Calculations on the reaction Cu(hfac)(vtms)(g) + 1/2 AlH3(N(CH3)3)(g) → Cu(s) + 1/2 AlH2(hfac)(g) + 1/2 Hhfac(g) + vtms(g) + 1/2 N(CH3)3(g) (Hhfac: hexafluoroacetylacetone (enol), hfac: hexafluoroacetylacetonate, vtms: vinyltrimethylsilane, SiC5H12) with optB88-vdW//rev-vdW-DF2 (remark: this method missed its lab check, putting depositions too far uphill) yield an electronic reaction energy ΔE_r of -0.43 eV, a reaction free energy at 200 °C with each gas at 1 bar of -1.29 eV, a reaction free energy at 300 °C with each gas at 1 bar of -1.46 eV and a reaction free energy at 400 °C with each gas at 1 bar of -1.63 eV.

With optB88-vdW//rev-vdW-DF2, we obtain for the reaction TiCpCl3(g) + 7 SiH3Cl(g) → TiSi2(s) + CpH(g) + 5 SiCl2(g) + 10 H2(g) (remark: this method missed its lab check, putting depositions too far uphill) an electronic reaction energy ΔE_r of 7.63 eV, a reaction free energy at 200 °C with each gas at 1 bar of 2.38 eV, a reaction free energy at 300 °C with each gas at 1 bar of 1.40 eV and a reaction free energy at 400 °C with each gas at 1 bar of 0.42 eV.

With RPBE//rev-vdW-DF2, we obtain for the reaction Ir(hfac)(CO)2(g) + 7 H2O(g) → Ir(s) + CF3CHO(g) + 5 CO2(g) + 11/2 H2(g) + 3 HF(g) (hfac: hexafluoroacetylacetonate) (remark: this method missed its lab check, putting depositions too far uphill) an electronic reaction energy ΔE_r of -0.17 eV, a reaction free energy at 200 °C with each gas at 1 bar of -5.20 eV, a reaction free energy at 300 °C with each gas at 1 bar of -6.01 eV and a reaction free energy at 400 °C with each gas at 1 bar of -6.83 eV.

With r2SCAN+rVV10//rev-vdW-DF2, we obtain for the reaction Zr(CH3)2Cp2(g) + 2 SiH4(g) → ZrSi2(s) + CpH(g) + 7/2 C2H4(g) + 2 H2(g) (remark: this method missed its lab check, putting depositions too far uphill) an electronic reaction energy ΔE_r of 1.36 eV, a reaction free energy at 200 °C with each gas at 1 bar of -0.86 eV, a reaction free energy at 300 °C with each gas at 1 bar of -1.34 eV and a reaction free energy at 400 °C with each gas at 1 bar of -1.82 eV.